Calculated properties

CuO (P42/mmc), (101) surface, 12.8 Å film by PW91 -> work function 5.63 eV [experimental value: CuO (C2/c): work function 5.34 eV (photoelectric threshold of semiconductor, surface possibly not fully clean)]
trigonal tellurium, (10-11) surface plane, 14.8 Å film by TPSS -> work function 5.20 eV [experimental value: Te (A8, P3121): work function 4.76 eV (photoelectric)]